DFT results

An ultrathin sheet of RhClI₂ (C2/m, no. 12) (1-layer) was studied in DFT-r2SCAN, where its ionization energy equals 5.98 eV.
Within WC, a (112̄0)-oriented surface of LuCuZnAs₂ (P3m1, no. 156) (8.1 Å thick layer) is found to have an ionization energy of 4.11 eV.
Within r2SCAN+D3(BJ), the (010) surface of In2GaP2Sb (Imm2) (6.3 Å film) is found to have an ionization energy of 4.63 eV.
A (110)-oriented surface of RbKCdO₂ (I4mm, no. 107) (11.3 Å thick layer) was studied in HLE17, where its ionization energy equals 4.96 eV.
An ultrathin sheet of Sn₂ZnO₃ (Pmmn, no. 59) (2-layer) was studied in DFT (LDA), where its ionization energy equals 4.70 eV.
A (110)-oriented surface of SrCaSn (F4̄3m, no. 216) (8.2 Å thick layer) was studied in DFT-HSE06, where its ionization energy equals 3.41 eV.
Within DFT-HSE06, a (112̄0)-oriented surface of La₂Ni₂AsP (P6̄m2, no. 187) (4.1 Å thick layer) (remark: doubtful: this k-mesh is coarse for a metal) is found to have an ionization energy of 3.65 eV.
A (101)-oriented surface of AuGaSe₂ (I4̄2m, no. 121) (15.4 Å thick layer) was studied in DFT-PBEsol, where its ionization energy equals 5.84 eV.
The (100) surface of K5H4F (Immm) (7.8 Å film) was studied in r2SCAN+rVV10, where its ionization energy equals 3.61 eV.
A (112̄0)-oriented surface of RuTlTeO₆ (P312, no. 149) (10.5 Å thick layer) was studied in HISS, where its ionization energy equals 7.13 eV.
An ultrathin sheet of MgSnSi₂O₆ (R3, no. 146) (3-layer) was studied in r2SCAN-L (remark: doubtful), where its ionization energy equals 2.57 eV.
A (100)-oriented surface of BaCdBiF (P4/nmm, no. 129) (9.3 Å thick layer) was studied in HISS+SOC, where its ionization energy equals 2.99 eV.
Within DFT (LDA), the (100) surface of ZnAs2 (P43212) (8.0 Å film) is found to have an ionization energy of 4.70 eV.
Within r2SCAN+D3(BJ)-ATM, a (010)-oriented surface of ScIn₃S₆ (P2₁/m, no. 11) (5.7 Å thick layer) is found to have an ionization energy of 6.55 eV.
An ultrathin sheet of HfZr₂S₃Se₃ (R3, no. 146) (1-layer) was studied in HISS+SOC (remark: doubtful), where its ionization energy equals 6.66 eV.
An ultrathin sheet of CdI2-type HfSe₂ (2-layer) was studied in r2SCAN+D3(BJ), where its ionization energy equals 5.88 eV.